* Ca5LaGe3 (P3m1), (0001) surface, another cut: DFT (PBEsol) specific surface energy 0.56 J/m^2
* α-Bi2Se3, (0001) facet: r2SCAN+rVV10 specific surface energy 0.15 J/m^2
* Cd2SiO4 (#62), (120) facet: r2SCAN meta-GGA specific surface energy 1.07 J/m^2
* PbSb2O6-type SrSb2O6 (#162), (10-11) facet: r2SCAN meta-GGA specific surface energy 0.99 J/m^2